DFT results

DFT-r2SCAN run on excess fluorine atom in a-Ru₇₀Ta₃₀, in one cell, at the highest saddle of the easiest endless path, with nearby atoms Ru 2.10, Ru 2.19, Ru 2.40, Ta 2.45, Ta 2.46, Ru 2.54 Å away (remark: a learned potential made the glass) finished: magnitude of the imaginary mode of F in a rigid host, lowest of three modes = 173 1/cm, F local vibrational mode (LVM) frequency (middle of three, fixed host) = 250 1/cm, ω_max of the three F vibrational modes in the frozen-host approximation = 390 1/cm